{"compound": "an isolated pair of neutral P and Pd atoms", "system": "lowest electronic state found, relative to the separate atoms", "method": "scalar-relativistic r²SCAN", "remark": "not checked against measurements", "potential energy of interaction with the atoms 0.6 Å apart [eV]": 727.8, "potential energy of interaction with the atoms 0.7 Å apart [eV]": 443.0, "potential energy of interaction with the atoms 0.8 Å apart [eV]": 275.2, "potential energy of interaction with the atoms 0.9 Å apart [eV]": 165.8, "potential energy of interaction with the atoms 1 Å apart [eV]": 99.06, "potential energy of interaction with the atoms 1.1 Å apart [eV]": 59.44}